Calculated properties

When a free-standing (10-10) film of 6 cation layers cut from wurtzite (P63mc) AlN (at -2% biaxial strain, bare) is calculated with r2SCAN+rVV10 (remark: not checked against measurements; the k-mesh can miss a band edge), the EA (bulk band edge, mean of both faces) is 1.11 eV.